Calculated properties

[DFT-PBE] Cd6S3Se2Te (P3m1, #156), under biaxial strain of +0.75% in the (0001) plane: E(ε) − E(0) = 0.655 meV per atom, average in-plane stress (σ_xx + σ_yy)/2 (tensile > 0) = 0.571 GPa
[DFT-PBEsol] SiGe5N8 (Pm, #6), +0.75% strain applied along the [001] axis: calculated min. direct gap = 2.470 eV